Simulation summary

## Si3H8_ad → SiH3SiH2_ad + SiH3_ad on I-precovered NbSi2(10-12) (Si-term., 5.2 I_ad/nm²), surface cell area 1.53 nm²
rev-vdW-DF2 results
remark: this method missed its lab check on clean surfaces' barriers; the layer rearranges into a higher form than its reference, and a lower one may exist; an adsorbed state may be short-lived; DFT didn't follow the whole path
activation barrier for the back reaction starting from separately adsorbed products: 1.91 eV

## splitting of surface-bound H2O2 into 2 surface-bound OH fragments on rhodium(111) with a pre-existing chlorine coverage of 6.0 atoms per nm², surface cell area 1.01 nm²
RPBE//rev-vdW-DF2 results
remark: the saddle has no imaginary mode on a rigid slab; the saddle is mainly another motion than the bond's breaking
activation barrier for the back reaction starting from separately adsorbed products: 2.08 eV

## reaction SiH3CH3* → CH3* + SiH3* on Si-terminated Mo3Si(110) precovered with 7.4 CH3 per nm², surface cell area 1.35 nm²
RPBE//rev-vdW-DF2 results
remark: the layer rearranges into a lower form than its reference; the layer has a lower arrangement that the search missed; the layer rearranges into a higher form than its reference, and a lower one may exist
activation barrier for the back reaction starting from separately adsorbed products: 0.35 eV

## reaction Si2H6* → 2 SiH3* on Si-terminated tetragonal MoSi2(112) precovered with 2.4 (CH3)3CN per nm², surface cell area 1.65 nm²
RPBE//rev-vdW-DF2 results
activation barrier for the back reaction starting from separately adsorbed products: 2.00 eV
apparent activation barrier, referenced to the gas-phase reactant: 2.44 eV